Simulation summary

compound	space group	functional	remark	result
Y2RuZn4	P4/nmm	r²SCAN	-	resistivity × MFP, worst axis 63.9 ×10⁻¹⁶ Ω m²
hexagonal YHCl2	P63/mmc	r²SCAN+rVV10 shifted to the HSE06 gap	-	real part of the refractive index at 589 nm with the electric field perpendicular to c 2.03; c-axis refractive index at 589 nm 1.90
Li3LaPu2S6	C2/m	r²SCAN	-	magnitude of the spin contribution to the plutonium magnetic moment in the presence of SOC 4.53 μ_B
ScO	P63/mmc	r²SCAN	-	cell volume per atom 11 A^3/atom
tetragonal cadmium selenide (CdSe)	P42/mnm	r²SCAN+SOC	-	hole-band spin splitting 0.00 meV; linear-in-k valence-band spin-splitting parameter 0.00 eV Å; energy separation of the spin-split conduction bands 0.00 meV; CB spin-splitting coefficient α 0.00 eV Å
rhombohedral Ca2P2Se6	R-3	r²SCAN+rVV10	-	formation enthalpy -1.0 eV per atom
tetragonal Rb3Pb2I2Br5	I4/mmm	r²SCAN+rVV10	-	distance between the nearest lead and bromine atoms 2.93 Å; distance between the nearest lead and iodine atoms 3.13 Å; distance between the nearest rubidium and iodine atoms 3.61 Å; distance between the nearest rubidium and bromine atoms 3.75 Å
orthorhombic LiAgHgBr4	Imma	r²SCAN+rVV10 shifted to the HSE06 gap	-	theoretical offset of the absorption onset above the band gap 0.28 eV; energy at which direct absorption first reaches 10 per micrometre 3.02 eV; α_direct at λ = 589 nm 0.19 per μm; ideal PCE at 0.5 μm absorber thickness (direct transitions only) 16.3 %
rhombohedral Sr3NpO6	R-3	r²SCAN+U	-	total magnetic moment per atom 0.0 Bohr magnetons per atom
Cr3Mn3B8	Pmm2	r²SCAN	-	magnetization 0.86 T; spin polarization at EF 11 %
monoclinic Tl3PrSm2Se6	C2/m	r²SCAN+rVV10	-	energy separation between the two highest valence bands 1.03 eV
tetragonal Ba3Cu	P4/mmm	r²SCAN	-	electric field gradient Vzz at Cu -0.03 ×10²¹ V/m²
orthorhombic Cs2RbSnSb2	Ibam	r²SCAN+rVV10	-	real relative permittivity (n² − k²) at 633 nm 6.6; ε″(633 nm) 5.5
tetragonal BaPd2InSn	P4/nmm	r²SCAN	-	In 5p orbital occupancy per atom 2.2; band center ε_5p − EF of occupied In states -2.24 eV; Sn 5s orbital occupancy per atom 1.5; band center ε_5s − EF of occupied Sn states -7.20 eV; Sn 5p orbital occupancy per atom 2.8; band center ε_5p − EF of occupied Sn states -2.58 eV
trigonal CsBiHgCl6	P312	r²SCAN shifted to the HSE06 gap+SOC	-	real part of the refractive index at 589 nm with the electric field perpendicular to c 1.91; c-axis refractive index at 589 nm 1.88
orthorhombic Hf4PtCu	Cmmm	r²SCAN	-	shear modulus 57.5 GPa; Young's modulus 152 GPa; transverse contraction ratio 0.32; theoretical density 14.2 g/cm^3; bulk modulus under hydrostatic loading 145 GPa; universal anisotropy 0.73
BaRuRhP2	I-4m2	r²SCAN	-	ωp 3.50 eV; Fermi velocity vF (rms) 5.45 ×10⁵ m/s; interconnect figure of merit ρλ 23.4 ×10⁻¹⁶ Ω m²; smallest principal plasma frequency 2.17 eV; ωp,max 4.00 eV; ρλ along the most favorable axis 17.9 ×10⁻¹⁶ Ω m²
cubic SrCaPd4	F-43m	r²SCAN	-	optical reflectivity R at 450 nm 45 %; optical reflectivity R at 550 nm 59 %; optical reflectivity R at 633 nm 61 %; optical reflectivity R at 650 nm 60 %
SrAlBi	Pnma	r²SCAN+rVV10	-	single-crystal elastic constant C44 14.1 GPa; single-crystal elastic constant C55 18.8 GPa; single-crystal elastic constant C66 33.2 GPa
orthorhombic PdCuAg	Cmcm	r²SCAN	-	CIE L* 80; a* 2; colour coordinate b* 2; C*ab 3
monoclinic Zr3Zn2Ga4	C2/m	r²SCAN	metallic, and in good metals electrons carry most of the heat	bulk/shear modulus ratio 1.54; longitudinal wave speed cL 5.53 km/s; transverse sound velocity 3.26 km/s; vm 3.61 km/s; Debye temperature TD 417 K; minimum lattice thermal conductivity κ_min 1.0 W m-1 K-1
orthorhombic K2Pa2Te5	Cmce	r²SCAN+rVV10	-	occupied Te 5s band center relative to the valence band maximum -11.08 eV; Te 5p orbital occupancy per atom 4.5; occupied Te 5p band center relative to the valence band maximum -2.70 eV
Sr3RhTiO7	I4mm	r²SCAN	-	distance between the nearest rhodium and oxygen atoms 1.95 Å; distance between the nearest titanium and oxygen atoms 1.95 Å; distance between the nearest strontium and oxygen atoms 2.43 Å
Tl2Se5	C2/m	r²SCAN+rVV10	-	formation energy relative to the convex hull 19 meV atom⁻¹; atomization energy per atom 2.80 eV per atom; theoretical density 6.91 g/cm^3; formation energy E_f calculated with spin–orbit coupling (SOC) -0.151 eV per atom
rhombohedral SrTaF6	R-3m	r²SCAN shifted to the HSE06 gap	-	real part of the refractive index at 589 nm with the electric field perpendicular to c 1.42; c-axis refractive index at 589 nm 1.41
tetragonal Ba2RhZn3Ge4	P-4m2	r²SCAN	-	partial DOS of Ba 5d states at EF per eV and Ba atom 0.61; partial DOS of Rh 4d states at EF per eV and Rh atom 1.26; partial DOS of Zn 3d states at EF per eV and Zn atom 0.017; partial DOS of Ge 4s states at EF per eV and Ge atom 0.071; partial DOS of Ge 4p states at EF per eV and Ge atom 0.61
orthorhombic Y3Au	Pnma	r²SCAN	-	total magnetic moment per atom 0.1 Bohr magnetons per atom
orthorhombic NaPd5As2	Immm	r²SCAN	-	σ_abs/V for a small spherical nanoparticle in water at λ = 400–700 nm 22 μm²/μm³; σ_abs/V for a small spherical nanoparticle in water at λ = 700–1350 nm 6.3 μm²/μm³
tetragonal LiFeP	P4/nmm	r²SCAN	-	partial DOS of Fe 3d states at EF per eV and Fe atom 0.23; partial DOS of P 3p states at EF per eV and P atom 0.043
rhombohedral K2TlDyI6	R3	r²SCAN+rVV10	-	formation enthalpy -1.4 eV per atom
triclinic GaAtBr	P1	r²SCAN+rVV10	-	average Bader volume of Ga 18.6 Å^3; average Bader volume of At 53.9 Å^3; average Bader volume of Br 42.2 Å^3
MoCoP2	Pnma	r²SCAN	-	electric field gradient Vzz at Mo 3.58 ×10²¹ V/m²; η of the EFG at Mo 1; size of the Mo NMR quadrupolar coupling CQ 1.90 MHz; highest nuclear quadrupole resonance frequency of molybdenum 0.503 MHz; electric field gradient Vzz at Co -1.57 ×10²¹ V/m²; η of the EFG at Co 0.48